{"compound": "Cs2PaF6", "space_group": "Cmcm", "method": "DFT (r2SCAN)", "mean atomic volume [Å³/atom]": 20.1}
{"compound": "Y4AuGa12", "space_group": "Im-3m", "method": "DFT (r2SCAN)", "mean atomic volume [Å³/atom]": 18.9}